Simulation summary

DD-PBE0 on HSE06 geometries gives a carbon interstitial defect neighboring tin on a lattice site in Si (charge -1, spin 1/2, about Cs symmetry, nucleus: Si with 3 Si at 2.34 to 2.37 Å and 1 Sn at 2.63 Å, 5.78 Å from the atom with the most spin) (remark: probably depends on the cell's size; the isotropic part lacks core polarization) a ²⁹Si isotropic hyperfine coupling constant of -82.8 MHz and an axial spin-dipolar term b of the ²⁹Si A-tensor (A∥ = a_iso + 2b) of -5.69 MHz.
optB88-vdW//r²SCAN+rVV10 predicts that the reaction [C5H13O2Si]* + HfCp(NMe2)3 → NMe2* + [C5H13O2Si]Hf(C5H5)(NMe2)2* (HfCp(NMe2)3 = (cyclopentadienyl)tris(dimethylamido)hafnium) at a full inhibitor layer of trimethoxy(propyl)silane (bound by Si(nPr)(OMe)3 + H* → SiC5H13O2* + CH4O; 2.5 per nm²) on amorphous HfO2 with 6.7 OH per nm² (1.19 nm² cell) (remark: not checked against measurements; from a constrained structure, not a true saddle; one patch of a glass that a learned potential made) has a TS energy relative to separated reactants of 2.23 eV and an activation energy from the adsorbed state of 3.16 eV.
r²SCAN ΔSCF predicts that a Ga atom (with a share of the trapped electrons; neighbours O at 1.88, 1.89 and 1.92 Å; nearest metal In at 2.74 Å; 1.74 Å from the defect) at an O vacancy (charge 0; the missing O was bonded to 1 In, 1 Ga and 2 Zn; nearest metals In at 1.7 Å, Ga at 1.7 Å, Zn at 2.4 Å, Zn at 2.8 Å and In at 3.6 Å) in amorphous InGaZnO4 (remark: not checked against measurements; a learned potential made the glass) has a gallium 2p core-level binding energy minus its mean value in the film without defects of -0.42 eV.
r²SCAN + Landauer transport gives N at the Σ11 (113)[1-10] STGB in fcc Ir (interstitial, 2.72 solute atoms per nm²) (remark: this method missed its lab check on pure metals' clean boundaries; may not be converged) a change in specific resistance relative to the clean grain boundary of 0.081 fΩ m², an AR of 0.366 fΩ m², a mean electron reflectivity of 42.7 % and a Landauer conductance per unit cross-sectional area of 1.168 ×10¹⁵ S/m².
r²SCAN predicts that an O atom (bonded to 1 In and 2 Ga; 3.32 Å from the defect) (the lower in coupling of 2 such) at an O vacancy (charge +2; the missing O was bonded to 2 In and 1 Ga; nearest metals In at 2.1 Å, In at 2.7 Å, Ga at 3.0 Å, Ga at 3.1 Å and Ga at 3.2 Å) in amorphous indium gallium oxide with an atomic In:Ga ratio of 1:1 (remark: such values missed their lab check; a learned potential made the glass; includes a lasting rearrangement of the glass) has a ¹⁷O quadrupole coupling constant (C_Q) of 3.09 MHz and an EFG asymmetry parameter η of 0.76.
optB88-vdW//r²SCAN+rVV10 gives the reaction [C4H9S]* + MoCl5 → Cl* + [C4H9S]MoCl4 at a full inhibitor layer of butanethiol (bound by BuSH → C4H9S* + H*; 5.1 per nm²) on pristine C54-TiSi2(001) (1.57 nm² cell) (remark: not checked against measurements; from a constrained structure, not a true saddle; other bonds change too; the slab has a lower form) a TS energy relative to separated reactants of -0.03 eV.
ωB97M-V//PBE0-D3(BJ) predicts that gaseous IrH(PF3)4 has a spin multiplicity of the lowest-energy spin state of 1.
r²SCAN ΔSCF on HSE06 geometries gives an N atom (bonded to 1 Al at 1.90 Å and 3 Ga at 1.95 Å; 0.9 Å into the GaN from the interface at the N face (000-1) of GaN) in a stack of coherent epitaxial film of Al0.5Ga0.5N on the (0001) surface of GaN (remark: atoms' shifts narrowly missed their lab check; one small model of the interface; the alloy is an ordered stand-in) a N 1s core-level shift with respect to the mean binding energy in the GaN interior of -0.16 eV.